First-principles data

the aqueous cleavage of the Ge-O bond of GeF3-OGe(OH)3 (a cluster model of GeO2) by HF, 3 further explicit waters, etchant at 1 mol/L, associative path by PBE0-D3(BJ)/SMD//B3LYP-D4 (remark: this method missed its lab check) => Gibbs energy of the fifth transition state relative to the separated reactants (Ge-O breaks, 25 °C) -15.2 kJ/mol, Gibbs energy of the product complex relative to the separated reactants (25 °C) -48.7 kJ/mol